Simulation summary

Task: estimate the r²SCAN result for Hf at the Σ17 (410)[001] symmetric tilt grain boundary in fcc Cu (substituting on the most open Cu site, one solute atom per 0.79 nm²) (remark: this method missed its lab check).
Answer: ΔE_seg (bulk Cu substitutional reference, negative = exothermic segregation) -1.56 eV

Task: estimate the r²SCAN result for Ar segregant at the coincidence interface between Cu(111) and β-Si3N4(0001) (solute on an Cu site 0.6 Å from the interface, one per 0.50 nm², 9:1 cell match, 0° rotation, Si3N4 strain -0.3% and -0.3%) (remark: not checked against measurements; an idealized interface, with no sites tried inside the Si3N4).
Answer: ΔE_seg (bulk Cu substitutional reference, negative = exothermic segregation) -0.97 eV